Calculated properties

Q: What does r2SCAN meta-GGA give for MgMoO in Cm?
A: The E_form is -1.89 eV/atom.

Task: estimate the r2SCAN meta-GGA result for MgTaO in #11.
Answer: volumetric mass density 9.93 g/cc, formation energy ΔEcp relative to the most competing phases 61 meV/atom, cohesive energy 6.09 eV/atom and total density of states (TDOS) at EF 0.43 per eV per atom

Q: What does r2SCAN meta-GGA give for CaFe2O4-type BaGd2O4?
A: The cell volume per atom is 16.1 Å^3/atom.

Task: estimate the r²SCAN+rVV10 result for NaScTe2 in #166.
Answer: E_form -1.41 eV/atom

Task: estimate the r2SCAN meta-GGA result for Zr2TiN4 in #12.
Answer: volumetric mass density 5.66 g/cc, formation energy ΔEcp relative to the most competing phases 3 meV/atom and cohesive energy 6.80 eV/atom

Q: What does r2SCAN meta-GGA give for Cr2NiIn in R-3m?
A: The cell volume per atom is 14.7 Å^3/atom.

Q: What does r2SCAN meta-GGA give for Sr2AlRuO6 in #225?
A: The cell volume per atom is 11.4 Å^3/atom.

Q: What does vdW-DF3-opt2 give for Pd3Sb2S6 in #164?
A: The volumetric mass density is 5.53 g/cc and the total density of states (TDOS) at EF is 0.17 per eV per atom.

Task: estimate the r2SCAN meta-GGA result for the (001) surface of ScMoO4F in P4/nmm.
Answer: specific surface energy 0.44 J/m2

Q: What does GGA-PBEsol give for VPd5Te2 in #139?
A: The volumetric mass density is 9.60 g/cc, the formation energy ΔEcp relative to the most competing phases is 38 meV/atom and the total density of states (TDOS) at EF is 0.56 per eV per atom.

Task: estimate the r²SCAN+U result for NaFe4In2SbO12 in #51.
Answer: stabilisation energy of spiral magnetic order with respect to the lowest-energy collinear order 8.4 meV per magnetic atom, spin rotation per unit length along the spiral propagation direction 226 ° per nm, modulation period of the spiral spin structure 16 Å and canting angle from collinear alignment of the spin spiral's closest spins that rotate relative to each other 77 °

Q: What does r2SCAN meta-GGA give for Sr2Y2CP2 in #129 (remark: the magnetic order is undecided)?
A: The magnetization M is 0.04 Bohr magnetons per atom.

Task: estimate the r2SCAN meta-GGA result for Sc4MgFe2Ni in #139.
Answer: E_form 0.00 eV/atom

Task: estimate the r2SCAN meta-GGA result for Sr2LaGaS5 in #2.
Answer: E_form -1.98 eV/atom

Task: estimate the r²SCAN+rVV10 result for NbVO4F2 in #4.
Answer: E_form -2.84 eV/atom

Task: estimate the r2SCAN meta-GGA result for LuMoO3 in #62.
Answer: largest site-resolved magnetic moment 1.50 Bohr magnetons, μ0M 0.00 T and energy of the lowest non-ferromagnetic order relative to the ferromagnetic state -144 meV per magnetic atom

Q: What does r2SCAN meta-GGA give for Sr2LaO3 in C2/m?
A: The magnetization M is 0.00 Bohr magnetons per atom.

Q: What does r²SCAN+U give for Cu4FeTiO6 in #8?
A: The largest site-resolved magnetic moment is 3.92 Bohr magnetons, the μ0M is 0.00 T and the energy of the lowest non-ferromagnetic order relative to the ferromagnetic state is -13 meV per magnetic atom.

Task: estimate the r2SCAN meta-GGA result for Ag3Ni2O6 in #12.
Answer: largest site-resolved magnetic moment 0.14 Bohr magnetons, μ0M 0.09 T, absolute spin polarisation at the Fermi level 92 % and energy of the lowest non-ferromagnetic order relative to the ferromagnetic state 12 meV per magnetic atom

Q: What does r2SCAN meta-GGA give for the Mg2CoO4(0 0 1) surface in #91?
A: The IP is 5.37 eV.

Task: estimate the r2SCAN meta-GGA result for Gd2Zn2O5 in P2/m.
Answer: cell volume per atom 13.6 Å^3/atom

Task: estimate the r2SCAN meta-GGA result for Ni3Mo8N12 in #12.
Answer: cell volume per atom 10.6 Å^3/atom

Task: estimate the r²SCAN+rVV10 result for Mg3NTe2 in #11.
Answer: volumetric mass density 4.14 g/cc, formation energy ΔEcp relative to the most competing phases 96 meV/atom, cohesive energy 3.40 eV/atom and total density of states (TDOS) at EF 0.02 per eV per atom

Q: What does HSE06 hybrid DFT give for CaGeP2 in #122?
A: The calculated Eg is 1.43 eV.

Q: What does r2SCAN meta-GGA give for barium dimolybdate in #2?
A: The calculated smallest valence-to-conduction band separation at the same k-point is 3.35 eV.

Task: estimate the r2SCAN meta-GGA result for Nb4V12BeSiB8 in #124.
Answer: E_form -0.66 eV/atom

Q: What does r²SCAN+rVV10 give for InC in #28?
A: The E_form is 0.01 eV/atom.

Q: What does r2SCAN meta-GGA give for Cu2MoO3 in P1?
A: The cell volume per atom is 13.0 Å^3/atom.

Q: What does r²SCAN+rVV10 give for the strontium telluride(1 0 0) surface in #129?
A: The specific surface energy is 0.46 J/m2.

Task: estimate the r²SCAN+rVV10 result for Sc2CS in #166.
Answer: calculated Eg 0.00 eV

Q: What does r2SCAN meta-GGA give for Ta2Ru in I4/mmm (no spin)?
A: The calculated Eg is 0.00 eV.

Q: What does r²SCAN+U give for Ti2IrO6 in #14?
A: The altermagnetic (AM) stabilisation energy ΔE = min(E_non-AM) − min(EAM) is 0.0 meV per magnetic atom.